First-principles data

AgC2ZnZr (I-4m2) was studied in PET-OMAD-S (machine-learned potential), where its volume equals 18.3 Å³/atom.